{"formula": "N_O-H complex near the amorphous Al₂O₃/bixbyite In₂O₃(001) interface", "case": "distance to interface 1: 7.2 Å, bixbyite In₂O₃ side", "xc": "r2SCAN meta-GGA", "remark": "one site in one model; the passivant doesn't stay bonded at the defect; includes a wider rearrangement of the stack; an unsure charge correction; its depth differs with its charge; the same calculation in HSE06 missed its lab check", "ε(+5/0) − E_VBM of bixbyite In₂O₃ [eV]": 0.53}